DFT results

r2SCAN predicts that a Cd_{Si} center in 4H-SiC (space group P6₃mc) (global-minimum configuration found for each charge state) (remark: not checked against measurements) has a relaxation volume of the defect with charge -1, electron chemical potential at the VBM of 10.8 Å³, a V_rel (q = -1, EF = CBM) of 10.4 Å³, a change in formation energy per unit tensile biaxial strain in the (001) plane for charge state -1 with the Fermi level at the valence band maximum of -214 meV/%, a strain derivative of the defect formation energy for uniaxial stress along [100] (tensile strain positive), charge state -1, EF at the VBM, minimum over defect orientations of -126 meV/% and a maximum strain derivative of the defect formation energy over orientations, uniaxial tension along [100], charge state -1, Fermi level at the VBM of -66 meV/%. r2SCAN gives a Zn_{Si}-V_{Si} pair in Si (global-minimum configuration found for each charge state) a relaxation volume in charge state 0 of -24.0 Å³, a formation energy sensitivity to equibiaxial tensile strain in the (001) plane for the defect with charge 0, ∂E_form/∂ε of 184 meV/%, a strain derivative of the defect formation energy for uniaxial stress along [110] (tensile strain positive), charge state 0, minimum over defect orientations of 46 meV/% and a dE_f/dε for uniaxial stress ∥ [110] (ε > 0 in tension, q = 0, max. over orientations) of 127 meV/%.